Calculated properties

La3AgSnS7 (space group P6_3) was studied in r2SCAN, where its E_f equals -1.8 eV/atom. Within r2SCAN with HSE06 band edges, an O self-interstitial in HfOS (space group P2_13) is found to have a (1+/2+) defect level above the top of the valence band of 0.46 eV, a (1+/2+) defect level below the bottom of the conduction band of 3.55 eV, a (0/1+) defect level above the top of the valence band of 0.52 eV, a (0/1+) defect level below the bottom of the conduction band of 3.49 eV, a (2-/0) defect level above the top of the valence band of 2.92 eV and a (2-/0) defect level below the bottom of the conduction band of 1.09 eV. Fe2GeO4(001) surface (space group I4_1/a) (terminated by half a plane of Fe2O4 over Ge, Fe2O4 and Ge, from the bulk band edges) was studied in r2SCAN+U, where its CBM depth below vacuum equals 4.7 eV. Interstitial Si in coesite (SiO2) (space group C2/c) was studied in r2SCAN with HSE06 band edges, where its (0/1+) defect level above the top of the valence band equals 4.19 eV, its (0/1+) defect level below the bottom of the conduction band equals 3.52 eV, its (1-/0) defect level above the top of the valence band equals 6.15 eV, its (1-/0) defect level below the bottom of the conduction band equals 1.56 eV, its (2-/1-) defect level above the top of the valence band equals 6.80 eV and its (2-/1-) defect level below the bottom of the conduction band equals 0.91 eV.